{"compound": "trigonal Co2AuCuSn4", "space_group": "P-3m1, no. 164", "method": "PBEsol", "lowest optical phonon at the zone centre (negative if imaginary) [cm⁻¹]": 69.77}
{"compound": "monoclinic ordered SrS0.25Se0.75", "space_group": "P2/c, no. 13", "method": "r2SCAN", "energy of formation [eV per atom]": -2.40}
{"compound": "monoclinic Hf3Se4", "space_group": "C2/m, no. 12", "system": "(110) slab, 13.7 Å thick", "method": "r2SCAN", "surface energy [J/m²]": 0.81}
{"compound": "triclinic Mg4ZrTi3O12", "space_group": "P-1, no. 2", "method": "r2SCAN", "remark": "doubtful: the cell and its end members may not have kept one structure", "energy of mixing from MgTiO3 and MgZrO3 in the Pnma structure [meV/atom]": 10.44}
{"compound": "rhombohedral Zr6TiC7", "space_group": "R-3m, no. 166", "method": "r2SCAN", "density of states within about 0.4 eV of the Fermi level [states/eV per atom]": 0.144}
{"compound": "monoclinic In3GaTeSe3", "space_group": "Pm, no. 6", "method": "MVS", "remark": "doubtful", "mean electron mass [electron masses]": 0.40}
{"compound": "Mn3Pd4Zn", "space_group": "I4/mmm", "system": "neutral Mn vacancy (next to 4 Mn and 8 Pd), 32-atom cell, from the pure elements", "method": "N12", "remark": "doubtful: it includes the strain energy of another functional's geometry", "defect formation energy [eV]": 1.46}
{"compound": "Nb14FePt", "space_group": "P4/mmm", "system": "neutral Nb vacancy (site 3 of 5), 32-atom cell, from the pure elements", "method": "PBEsol", "defect formation energy [eV]": 2.02}
{"compound": "monoclinic TiV6Mn2", "space_group": "C2/m, no. 12", "system": "(100) slab, 8.8 Å thick", "method": "r2SCAN+rVV10", "density of states within about 0.2 eV of the Fermi level [states/eV per atom]": 1.203}
{"compound": "rhombohedral YTaN2", "space_group": "R-3m, no. 166", "system": "Lu-for-Y substitution, substitution level 1/7", "method": "SevenNet-0 (machine-learned potential)", "substitution energy [eV]": -0.35}
{"compound": "Ta4Nb4Ru", "space_group": "I4/mmm", "method": "r2SCAN", "density [g/cm³]": 12.63, "mean distance to the nearest neighbour [Å]": 2.807, "lattice constant a [Å]": 9.795, "lattice constant c [Å]": 3.278, "mean distance from Ta to its 8 nearest neighbours [Å]": 2.836, "mean distance from Nb to its 8 nearest neighbours [Å]": 2.836}
{"compound": "MgSc3In2", "system": "(110) surface slab, approximately 8 Å thick, with Tl on the outermost In sites", "method": "PBEsol", "mean distance to the nearest neighbour [Å]": 2.997, "height between the outermost atoms [Å]": 5.503, "distance from a replaced site to the nearest atom of the rest of the film [Å]": 2.982}
{"compound": "MoCo5", "space_group": "P-62m", "system": "(10-10) surface, 11.3 Å film", "method": "PBEsol", "net moment [μB per atom]": 0.76}
{"compound": "tetragonal ordered Mg0.5Cd0.5O", "space_group": "I-42d, no. 122", "system": "neutral O vacancy, relative to the pure elements, supercell of 32 atoms", "method": "PBEsol", "defect formation energy [eV]": 3.61}
{"compound": "monoclinic W2SnS4Se2", "space_group": "Cm, no. 8", "system": "nanosheet, 2-layer stack", "method": "r2SCAN+D3(BJ)", "remark": "doubtful", "ionization potential [eV]": 5.67}
{"compound": "Ga2PSb", "space_group": "I-42d", "system": "(110) surface, 4.1 Å film", "method": "PBEsol+D3(BJ)", "remark": "doubtful: the result may owe much to the strain of another method's geometry", "theoretical band gap [eV]": 1.52}
{"compound": "rhombohedral BaMgS2O8", "space_group": "R-3, no. 148", "system": "neutral S vacancy, supercell of 48 atoms", "method": "r2SCAN+D3(BJ)", "net spin moment of the cell [μB]": 6, "largest spin moment on one atom [μB]": 1.434}
{"compound": "CaMgAg4Au", "space_group": "I-4m2", "method": "PET-OMAD-S (machine-learned potential)", "elastic Debye temperature [K]": 227.3}
{"compound": "HfZrAsP", "space_group": "P-3m1", "system": "(11-20) surface, 9.2 Å film", "method": "rev-vdW-DF2", "work function [eV]": 4.22}
{"compound": "monoclinic Mg6InGa5", "space_group": "C2/m, no. 12", "system": "(010) slab, 12.9 Å thick", "method": "HSEsol", "remark": "doubtful: it includes the strain energy of another functional's geometry", "surface energy [J/m²]": 0.80}
{"compound": "HgP2", "space_group": "Cm", "method": "PBEsol", "remark": "doubtful: it relaxed to a cell whose proportions differ from the given one's by over 8%", "elastic constant C13 [GPa]": 10.20, "elastic constant C33 [GPa]": 31.79, "elastic constant C44 [GPa]": 2.53, "Poisson's ratio (Hill average)": 0.297}
{"compound": "AgTeSe4", "space_group": "P2/c", "system": "(110) surface, 11.9 Å film", "method": "PBEsol", "mean distance to the nearest neighbour [Å]": 2.463, "distance between the film's outermost nuclei [Å]": 9.557, "shortest distance between two atoms [Å]": 2.323}
{"compound": "monoclinic V2MoTe6", "space_group": "C2/m, no. 12", "system": "nanosheet, 2-layer stack", "method": "optB88-vdW", "theoretical band gap [eV]": 0.00}
{"compound": "monoclinic Sr3YAu4Al4", "space_group": "Pm, no. 6", "method": "PBEsol", "energy of formation [eV per atom]": -0.65}